Ba2RhPd3Bi4 (P-4m2) was studied in r2SCAN+rVV10, where its unscreened Drude ħω_p equals 4.04 eV, its unscreened plasma energy (minimum over polarisation directions) equals 1.38 eV, its ħω of the lowest plasmon equals 10.64 eV, its −ε′/ε″ (633 nm) equals 0.33, its total solar absorptance of an opaque surface equals 44 % and its T_lum (film thickness 10 nm) equals 47 %.
Zn6GaAl12 (#148) was studied in DFT-r2SCAN, where its unscreened Drude ħω_p equals 9.77 eV, its unscreened plasma energy (minimum over polarisation directions) equals 9.68 eV, its ħω of the lowest plasmon equals 15.21 eV, its −ε′/ε″ (633 nm) equals 1.0, its total solar absorptance of an opaque surface equals 11 % and its T_lum (film thickness 10 nm) equals 7 %.
Sc4Ni2Ir (#166) was studied in DFT-r2SCAN, where its unscreened Drude ħω_p equals 3.46 eV, its unscreened plasma energy (minimum over polarisation directions) equals 3.29 eV, its ħω of the lowest plasmon equals 12.93 eV, its −ε′/ε″ (633 nm) equals 0.04, its total solar absorptance of an opaque surface equals 46 % and its T_lum (film thickness 10 nm) equals 35 %.
ordered Ba0.5Ca0.5Ag5 (#47) was studied in DFT-r2SCAN, where its unscreened Drude ħω_p equals 5.30 eV, its unscreened plasma energy (minimum over polarisation directions) equals 4.32 eV, its ħω of the lowest plasmon equals 3.35 eV, its optical transparency window width ΔE above the plasmon equals 0.00 eV, its −ε′/ε″ (633 nm) equals 1.8 and its total solar absorptance of an opaque surface equals 23 %.
MgMnCu4In2 (#123) was studied in DFT-r2SCAN, where its unscreened Drude ħω_p equals 6.45 eV, its unscreened plasma energy (minimum over polarisation directions) equals 5.98 eV, its ħω of the lowest plasmon equals 12.72 eV, its −ε′/ε″ (633 nm) equals 0.13, its total solar absorptance of an opaque surface equals 35 % and its T_lum (film thickness 10 nm) equals 24 %.
Mo3MnB4 (#25) was studied in DFT-r2SCAN, where its unscreened Drude ħω_p equals 4.61 eV, its unscreened plasma energy (minimum over polarisation directions) equals 4.09 eV, its −ε′/ε″ (633 nm) equals 0.05, its total solar absorptance of an opaque surface equals 39 %, its T_lum (film thickness 10 nm) equals 20 % and its spectral extent of optical hyperbolicity equals 0.00 eV.
Within DFT-r2SCAN, Mg3Pd2PtGa3 (#189) is found to have an unscreened Drude ħω_p of 5.03 eV, an unscreened plasma energy (minimum over polarisation directions) of 4.73 eV, a ħω of the lowest plasmon of 14.21 eV, a −ε′/ε″ (633 nm) of 1.3, a total solar absorptance of an opaque surface of 23 % and a T_lum (film thickness 10 nm) of 25 %.
Within DFT-r2SCAN, YRhBi (F-43m) is found to have an unscreened Drude ħω_p of 4.18 eV, a ħω of the lowest plasmon of 1.27 eV, an optical transparency window width ΔE above the plasmon of 0.00 eV, a total solar absorptance of an opaque surface of 57 %, a T_lum (film thickness 10 nm) of 41 % and a mean ε2 over 800–2500 nm (interband only, no Drude term) of 5.3.